First-principles data

V3WIr4 (#47) / r2SCAN / resistivity–mean free path product along the worst axis: 10.3 ×10⁻¹⁶ Ω m²
Y3Rh4Sn (#166) / r2SCAN / 4d orbital population per Y atom (occupied states): 2.0 / mean energy of the filled yttrium 4d states measured from the Fermi level: -2.78 eV / 4d orbital population per Rh atom (occupied states): 8.4 / mean energy of the filled rhodium 4d states measured from the Fermi level: -2.59 eV / 5s orbital population per Sn atom (occupied states): 1.3 / mean energy of the filled tin 5s states measured from the Fermi level: -8.39 eV